DFT results

NbMoSe3Te in P-3m1, No. 164, Bi substituting for Se (BiSe) (site 3 of 3), site fraction 1/18 by rVV10 -> density of states within about 0.4 eV of the Fermi energy 0.622 states/eV per atom
Zn2ZrF8 in C2/m, No. 12, (0 0 1) facet, 8.5 Å thick layer by SCAN+rVV10 -> ionization potential 8.65 eV
Ca2RhIn3 in R-3m, No. 166, Zr substituting for Ca (ZrCa), site fraction 1/8 by DFT-r2SCAN (remark: doubtful) -> ΔE_sub 0.86 eV
Ni3Se4O10Cl2 in C2/m, No. 12, neutral vacant Ni site (VNi) (site 2 of 2), simulation box of 38 atoms by DFT-r2SCAN (remark: not the ground state) -> total spin moment m_s of the cell 8 μ_B, max. atomic spin moment m_s 1.669 μ_B